Simulation summary

With r2SCAN+D4, we obtain for In2Ga2Se5Te (Cm) an energy of formation of -0.58 eV per atom.

Calculations on Cd substituting for Ta in M-type LuTaO4 (C2/c) (25% Cd) with DFT (r2SCAN) yield a net spin moment of the cell of 3 μB and a largest spin moment on one atom of 0.743 μB.

With DFT (r2SCAN), we obtain for neutral V<sub>C</sub> (next to 4 Nb and 2 Ta) in ordered Ta<sub>0.25</sub>Nb<sub>0.75</sub>C (#221) (32-atom cell) a mean outward shift of the defect site's first shell of neighbours of 0.100 Å and a largest shift of a host atom of 0.112 Å.

With vdW-DF, we obtain for a sheet of InSb3S2Te4 (P1) (2 layers) an ionization potential of 5.33 eV.

Calculations on the (010) Sc<sub>2</sub>GaTe surface (#63) (11.0 Å film) with MS0 yield a density of states within about 0.2 eV of the Fermi level of 0.788 states/eV per atom.

With DFT (r2SCAN), we obtain for In<sub>Si</sub> in Ge<sub>5</sub>Si (#4) (1 in 4) a lattice constant a of 5.958 Å, a lattice constant c of 5.958 Å, a mean distance from the doped site to its 4 nearest neighbours of 2.664 Å and a change in volume per atom of 2.459 %.

Calculations on AsSeCl (#11) with MS2 yield a mean electron mass of 0.54 electron masses.

With DFT (r2SCAN), we obtain for a thin (110)-oriented layer of WCu<sub>4</sub>Al<sub>3</sub> (about 8 Å thick, with Ta for the outermost Al) a work function of 4.19 eV.